Simulation summary

r²SCAN predicts that MnP-type PtSi(010) with one Cl adatom per surface cell (slab cell with in-plane area A = 134 Å^2) (remark: not checked against measurements) has a fraction of reflected electrons that keep their in-plane wavevector of 0.72 and a fraction of electrons reflected into another band of 0.26. r²SCAN predicts that hcp ruthenium (0001) surface beneath a thin melt-quenched layer of SiO2 (38×10¹⁴ atoms/cm² in the layer, 2-sample average, 101 Å² lateral cell) (remark: not checked against measurements; a learned potential made the layer) has a fraction of reflected electrons that keep their in-plane wavevector of 0.59 and a fraction of electrons reflected into another band of 0.35.